DFT results

Crystal; Symmetry; System; Method; Remark; Isotropic ⁶⁹Ga hyperfine coupling a [MHz]; Axial ⁶⁹Ga hyperfine coupling b (A∥ = a + 2b) [MHz]
InGaZnO4 (indium gallium zinc oxide); P2/m, monoclinic; vacancy–hydrogen defect pair (V_{In}–H_{i}), Ga and Zn ordered in rows, charge -1, spin 1/2, on the In site with 6 O at a mean 2.19 Å, about Cs symmetry, nucleus: Ga with 5 O at 1.87 to 2.20 Å, 4.63 Å from the atom with the most spin, mean of 2 alike; HSE06; the isotropic part lacks core polarization; -2.93; 0.28
hexagonal gallium(III) nitride; -; substitutional titanium on the gallium site (Ti_{Ga}), charge 0, spin 1/2, about Cs symmetry, nucleus: Ga with 4 N at 1.94 to 1.95 Å, 3.2 Å from the atom with the most spin, mean of 2 alike; HSE06; the isotropic part lacks core polarization; 51.9; 2.05